r²SCAN gives Na$_3$Tl(PO$_4$)$_2$ (C2/m, #12) a V$_{zz}$ at the Tl nucleus of -10.1 ×10²¹ V/m², an EFG asymmetry parameter η at the Tl site of 0.58, a V$_{zz}$ at the P nucleus of -2.14 ×10²¹ V/m² and an EFG asymmetry parameter η at the P site of 0.32.